DFT results

crystal & symmetry & system & theory & remark & result \\
\hline
baddeleyite-type HfO$_2$ & - & (Ca$_{\mathrm{Hf}}$–V$_{\mathrm{O}}$) defect complex, S = 1/2 center of charge -1 and roughly C1 symmetry, on the O site coordinated by 3 Hf at 2.08 Å on average & DD-PBE0 on HSE06 geometries & - & net unpaired spin on all calcium atoms combined 0.12 electrons; net unpaired spin on all hafnium atoms combined 0.57 electrons; net unpaired spin on all oxygen atoms combined 0.30 electrons \\
cubic O$_3$Y$_2$ & - & (Ca$_{\mathrm{Y}}$–Si$_{\mathrm{Y}}$) defect complex, -1 charge state, spin-1/2, at Y sites with 6 and 6 O neighbors at average distances of 2.28 and 2.28 Å respectively, near-C1 symmetry & HSE06 & this charge is never the stable one & net unpaired spin on all calcium atoms combined 0.00 electrons; net unpaired spin on all oxygen atoms combined 0.38 electrons; net unpaired spin on all silicon atoms combined 0.01 electrons; net unpaired spin on all yttrium atoms combined 0.62 electrons \\
wurtzite GaN & - & (Ca$_{\mathrm{Ga}}$–P$_{\mathrm{N}}$) defect complex, charge state 0, total spin 1/2, approximate point group C3v & PBEsol on HSE06 geometries & - & net unpaired spin on all calcium atoms combined 0.07 electrons; net unpaired spin on all gallium atoms combined 0.04 electrons; net unpaired spin on all nitrogen atoms combined 0.39 electrons; net unpaired spin on all phosphorus atoms combined 0.50 electrons \\
monoclinic ZrO2 & P21/c & Ca on Zr's site next to F on O's site, charge 0, spin 1/2, on the O site with 3 Zr at a mean 2.09 Å, about C1 symmetry & PBEsol on HSE06 geometries & this charge is never the stable one & net unpaired spin on all calcium atoms combined 0.01 electrons; net unpaired spin on all fluorine atoms combined 0.00 electrons; net unpaired spin on all oxygen atoms combined 1.00 electrons; net unpaired spin on all zirconium atoms combined -0.02 electrons \\